First-principles data

Within DD-PBE0, missing oxygen atom in the amorphous In₂O₃ network (180-atom sample no. 5, Fermi level at the conduction band minimum, against ½O2) (remark: a learned potential made the glass; not checked against measurements) is found to have a lowest formation energy plus long-range migration barrier (charge +2) of 2.47 eV.
Within rev-vdW-DF2, *CH₃CCCCH₂ + *O → *CH₃CCCCH + *OH on Mo(110) (remark: not checked against measurements) is found to have a reaction energy (each species adsorbed separately) of 0.39 eV.
Within r2SCAN+rVV10, polar orthorhombic (Pca21) Hf0.5Zr0.5O2 with La on 6.25% of the cation sites and F on 3.12% of the anion sites (stress-free, one quasi-random Hf15Zr15La2O62F2 cell) is found to have a density of 8.087 g/cm³ and an effective polar phonon frequency of 295 cm-1.
the TiI₄/SiH₄ thermal ALD process for TiSi₂ on Si-terminated TiSi₂(111) (C54 phase) (doses: 10 Pa for 2 s then 100 Pa for 10 s, with 5 s purges) was studied in a mean-field microkinetic model on optB88-vdW//rev-vdW-DF2 (worse than guessing on published processes) (remark: this model missed its lab check; some by-products' volatility is assumed; saturation is unsure, as dense layers rebuild the surface; no growth of TiSi2; that may be false, as this functional puts deposition too far uphill), where its net Si growth per cycle (200 °C) equals 0.00 atoms/nm² and its net Ti growth per cycle (200 °C) equals 0.00 atoms/nm².
an Rb atom inserted into amorphous Si₃N₄ (charge +1, Fermi level at mid-gap, mean over cells' lowest sites) was studied in r2SCAN+rVV10 on r2SCAN geometries (remark: not checked against measurements; a learned potential made the glass; the guest binds to a flaw of the glass in some cells; the glass settled further in some cells), where its solution energy (against bulk Rb) equals -0.41 eV and its solution energy (against a free Rb atom) equals -1.24 eV.
Substitutional scandium on the boron site in hexagonal boron nitride (with the pure elements as reservoirs) was studied in r2SCAN+rVV10 with HSE06 band edges (remark: not converged with the cell's size; not checked against measurements), where its formation energy with Fermi level in mid gap equals 2.45 eV and its most stable charge with Fermi level in mid gap equals 0.00 e.
Within r2SCAN ΔSCF, a gallium–arsenic divacancy in cubic gallium arsenide (charge 0, atom: Ga with 3 As at 2.39 to 2.40 Å, 3.0 Å from the defect) (remark: such values missed their lab check, which had only other elements; one k-point can split like atoms by about 0.3 eV) is found to have an initial-state part of the Ga 2p shift (relative to the perfect crystal) of 0.68 eV.
Within transition-state theory on r2SCAN+rVV10 (no better than guessing on published processes), the initial uptake of HfCl4 after the inhibitor C6H6 (100 Pa; a layer with a one-molecule gap in each cell wherever it stays) on bare tungsten(110) versus amorphous SiO₂, OH coverage 4.1 nm⁻² (precursor at 10 Pa) (remark: this method missed its lab check on sticking probabilities; first steps on ideal surfaces, not a film's selectivity; one patch of a glass that a learned potential made; the slab has a lower form; this approach missed its lab check on selectivity; uptake on W(110) may be too high) is found to have a log10 of the uptake rate on W(110) over that on SiO2 (150 °C) of 0.0, a log10 of the uptake rate on W(110) over that on SiO2 (250 °C) of 0.0 and a log10 of the uptake rate on W(110) over that on SiO2 (350 °C) of 0.0.
Within r2SCAN+rVV10, a short-circuited W(110)/Hf₀.₅Zr₀.₅O₂(001)/W(110) capacitor with a polar Pca2_1 film (8 cation planes thick, ordered alloy, bcc W strained to fit the film, abrupt single-domain model, polarization counted from cubic fluorite, with 1/2 O removed for each outermost cation at its top interface, polarized away from the top interface) (remark: not checked against measurements) is found to have an out-of-plane zero-field polarization of the structure in the film's middle (counted from cubic fluorite) of 58.8 μC/cm², an electric displacement field in the film's middle of 59.6 μC/cm², an out-of-plane strain in the film's middle (relative to the bulk at the same in-plane lattice) of -0.2 % and a mean out-of-plane polar cation-anion offset in the bulk of 0.29 Å.
a polar o-phase (Pca21) ZrO₂ (001) film with 6 layers of metal ions and vacuum on both sides (polar axis c, 1×2 cell, with 2 × (OH⁻ added on the positive face and H⁺ added on the negative face), doped with 2 N for O and 1 O vacancy per 53 Å² cell, dopants in the middle layers) was studied in LDA on r2SCAN+rVV10 geometries (remark: not checked against measurements; the doped film is only metastable), where its solution energy (taking up NH3 and giving off H2O) equals 3.019 eV per N.
Within harmonic transition-state theory on r2SCAN+rVV10//rev-vdW-DF2, the reaction Ir(cod)* + O* → Ir(cyclo[CCH2CH2CHCHCH2CH2CH])* + OH* on Ir(211) (cod: 1,5-cyclooctadiene) (remark: the same calculation in rev-vdW-DF2 missed its lab check on barriers) is found to have a log10 of the forward rate constant in s⁻¹ (200 °C, per site at unit coverages) of 1.0, a log10 of the forward rate constant in s⁻¹ (300 °C, per site at unit coverages) of 3.1, a log10 of the forward rate constant in s⁻¹ (400 °C, per site at unit coverages) of 4.5 and a log10 of the backward rate constant in s⁻¹ (300 °C, per site at unit coverages) of -0.4.
the reaction Me-amd* → CH3NC(CH3)NCH2* + H* on Ru(0001) (Me-amd: N,N'-dimethylacetamidinate) was studied in harmonic transition-state theory on RPBE//rev-vdW-DF2, where its log10 of the forward rate constant in s⁻¹ (200 °C) equals 9.3, its log10 of the forward rate constant in s⁻¹ (300 °C) equals 10.0, its log10 of the forward rate constant in s⁻¹ (400 °C) equals 10.5 and its log10 of the backward rate constant in s⁻¹ (300 °C, per site at unit coverages) equals 6.1.